Relaxed structures from a DFT study of these cases:
- the reaction Ni* + Hhfac(g) → Ni(hfac)* + 0.5 H2(g) at the added Ni atom (originally bonded to 3 Ni) on Ni(111) with an adatom
- the reaction Ni(hfac)* → Ni(hfac)(g) at the added Ni atom (originally bonded to 3 Ni) on Ni(111) with an adatom
- the reaction Ni* + Hhfac(g) → Ni(hfac)(g) + 0.5 H2(g) at the added Ni atom (originally bonded to 3 Ni) on Ni(111) with an adatom
- the etch reaction Ni(s) + Hhfac(g) → Ni(hfac)(g) + 0.5 H2(g) of bulk Ni (Fm-3m)
- the added Ni atom (originally bonded to 3 Ni) carrying 1 hfac on Ni(111) with an adatom

They can include metastable forms and reference structures, such as a clean host or a free molecule. Learned potentials proposed many of the starting structures, and made any amorphous part.

A molecule (C5F6HNiO2, net moment 1 μB), relaxed in r2SCAN+rVV10:
15
C5F6HNiO2
Ni -1.385 -0.531 2.221
O -2.115 -0.292 0.586
C -1.258 -0.046 -0.329
C -1.907 0.153 -1.698
F -2.571 -0.953 -2.065
F -1.014 0.432 -2.658
F -2.79 1.161 -1.654
C 0.13 0.05 -0.208
C 0.856 -0.112 0.974
C 2.377 0.028 0.944
F 2.851 0.265 -0.287
F 2.767 1.04 1.734
F 2.959 -1.09 1.399
O 0.412 -0.369 2.144
H 0.689 0.265 -1.104
